formula; space group; system; method; remark; result
C; #227; substitutional Pt, q = +2, defect density 1×10²⁰ cm⁻³, without phonon-carrier scattering; r2SCAN + T-matrix and Boltzmann transport; this method missed its lab check on dopants that give free carriers; "lattice thermal conductivity at 300 K (with only the defect's mass change) 491 W/(m K); lattice thermal conductivity at 300 K (with only the defect's force-constant change) 962 W/(m K)"
wurtzite AlN; -; H-for-N substitution, q = -1, S = 1/2, H displaced into an interstitial-vacancy-like configuration, defect density 1e20 cm⁻³, without electron-phonon scattering, isotropic average; r2SCAN + T-matrix and Boltzmann transport; "this method missed its lab check on dopants that give free carriers; the defect's scattering is probably a little low; leaves out scattering by the defect's spin or reorientation; the change in the bonds probably reaches beyond the atoms calculated"; lattice thermal conductivity at 300 K (with only the defect's force-constant change) 105 W/(m K)
4H-CSi; #186; Rh-for-Si substitution, 4H polytype, Si(h) site, q = +1, no phonon-carrier scattering, directionally averaged; r2SCAN + T-matrix and Boltzmann transport; "this method missed its lab check on dopants that give free carriers; the defect's scattering is probably a little low"; "lattice thermal conductivity at 300 K (1e17 defects/cm³) 424 W/(m K); lattice thermal conductivity at 300 K (1e18 defects/cm³) 397 W/(m K); lattice thermal conductivity at 300 K (1e19 defects/cm³) 314 W/(m K); lattice thermal conductivity at 300 K (1e20 defects/cm³) 173 W/(m K)"
β-Ga2O3; -; Ta-for-Ga substitution, defect of charge +2 on the octahedral gallium site, ignoring scattering by free electrons and holes, mean over crystal directions; HSE06 (partly with r2SCAN force constants) + T-matrix and Boltzmann transport; "the same calculation in r2SCAN missed its lab check on dopants that give free carriers; the defect's scattering is probably a little low"; "lattice thermal conductivity at 300 K (1e17 defects/cm³) 16.2 W/(m K); lattice thermal conductivity at 300 K (1e18 defects/cm³) 16.2 W/(m K); lattice thermal conductivity at 300 K (1e19 defects/cm³) 15.6 W/(m K); lattice thermal conductivity at 300 K (1e20 defects/cm³) 12.3 W/(m K); lattice thermal conductivity at 300 K (1e21 defects/cm³) 6.61 W/(m K)"